Calculated properties

non-crystalline Ga-Zn oxide of metal composition Ga:Zn = 5:1, O vacancy with one H 2.3 Å away (charge 0; as H on metal; the missing O was bonded to 3 Ga; the metals nearest to the vacant site are Ga at 1.8 Å, Ga at 2.0 Å, Ga at 2.2 Å, Ga at 3.1 Å and Zn at 3.4 Å)
functional: r2SCAN
remark: not checked against measurements; a learned potential made the glass; this form is never the stable one in HSE06
standard deviation of the whole ESR pattern from In, Ga and H hyperfine splittings: 79.5 mT
standard deviation of the whole ESR pattern from In, Ga and H hyperfine splittings (without the nucleus that adds most): 4.6 mT
participation ratio of the spin (as a share of a cell of about 170 atoms): 0.031

amorphous In-Ga-Zn-O (In:Ga:Zn = 3:2:1), O vacancy with one H 3.3 Å away (charge 0; as H on metal; the missing O was bonded to 1 Ga and 3 Zn; the metals nearest to the vacant site are Ga at 1.7 Å, In at 1.9 Å, Zn at 2.2 Å, Ga at 3.3 Å and In at 3.8 Å)
functional: LAK on r2SCAN geometries
remark: not checked against measurements; a learned potential made the glass; this form is never the stable one in HSE06
standard deviation of the whole ESR pattern from In, Ga and H hyperfine splittings: 157.8 mT
standard deviation of the whole ESR pattern from In, Ga and H hyperfine splittings (without the nucleus that adds most): 33.8 mT
participation ratio of the spin (as a share of a cell of about 170 atoms): 0.052

amorphous InGaZnO$_4$ quenched at 270 K/ps, O vacancy with one H 3.7 Å away (charge 0; as H on metal; the missing O was bonded to 2 In and 1 Ga; the metals nearest to the vacant site are In at 2.0 Å, Zn at 2.2 Å, Zn at 2.6 Å, Zn at 2.7 Å and Ga at 2.9 Å)
functional: LAK on r2SCAN geometries
remark: not checked against measurements; a learned potential made the glass; it may ionize in a larger cell
standard deviation of the whole ESR pattern from In, Ga and H hyperfine splittings: 634.1 mT
standard deviation of the whole ESR pattern from In, Ga and H hyperfine splittings (without the nucleus that adds most): 12.4 mT
participation ratio of the spin (as a share of a cell of about 170 atoms): 0.030

amorphous In-Ga oxide (In:Ga = 2:1), O vacancy holding one H (charge 0; as H on metal; the missing O was bonded to 2 In and 2 Ga; nearest metals In at 1.8 Å, Ga at 2.1 Å, In at 2.5 Å, Ga at 2.9 Å and In at 3.0 Å)
functional: r2SCAN
remark: not checked against measurements; a learned potential made the glass; it may ionize in a larger cell; this form is never the stable one in HSE06
standard deviation of the whole ESR pattern from In, Ga and H hyperfine splittings: 345.1 mT
standard deviation of the whole ESR pattern from In, Ga and H hyperfine splittings (without the nucleus that adds most): 115.0 mT
participation ratio of the spin (as a share of a cell of about 180 atoms): 0.051

amorphous In-Ga oxide (In:Ga = 3:1), O vacancy with one H 3.9 Å away (charge 0; as H on metal; the missing O was bonded to 1 In and 2 Ga; the metals nearest to the vacant site are Ga at 1.4 Å, In at 2.2 Å, In at 2.5 Å, In at 2.6 Å and In at 3.6 Å)
functional: HSE06 on r2SCAN geometries
remark: not checked against measurements; a learned potential made the glass; this form is never the stable one in HSE06
standard deviation of the whole ESR pattern from In, Ga and H hyperfine splittings: 72.8 mT
standard deviation of the whole ESR pattern from In, Ga and H hyperfine splittings (without the nucleus that adds most): 54.5 mT
participation ratio of the spin (as a share of a cell of about 180 atoms): 0.049

non-crystalline In-Ga oxide of metal composition In:Ga = 1:2, O vacancy with one H 2.4 Å away (charge 0; as H on metal; the missing O was bonded to 2 In and 1 Ga; the metals nearest to the vacant site are Ga at 1.7 Å, In at 2.0 Å, In at 2.6 Å, In at 3.1 Å and Ga at 3.5 Å)
functional: LAK on r2SCAN geometries
remark: not checked against measurements; a learned potential made the glass; this form is never the stable one in HSE06
standard deviation of the whole ESR pattern from In, Ga and H hyperfine splittings: 141.1 mT
standard deviation of the whole ESR pattern from In, Ga and H hyperfine splittings (without the nucleus that adds most): 15.5 mT
participation ratio of the spin (as a share of a cell of about 180 atoms): 0.025

non-crystalline Ga-Zn oxide of metal composition Ga:Zn = 2:1, O vacancy holding one H (charge 0; as H on metal; the missing O was bonded to 2 Ga and 2 Zn; nearest metals Zn at 1.9 Å, Ga at 2.0 Å, Zn at 2.4 Å, Ga at 2.4 Å and Zn at 3.4 Å)
functional: LAK on r2SCAN geometries
remark: not checked against measurements; a learned potential made the glass; it may ionize in a larger cell; this form is never the stable one in HSE06
standard deviation of the whole ESR pattern from In, Ga and H hyperfine splittings: 118.0 mT
standard deviation of the whole ESR pattern from In, Ga and H hyperfine splittings (without the nucleus that adds most): 9.9 mT
participation ratio of the spin (as a share of a cell of about 170 atoms): 0.037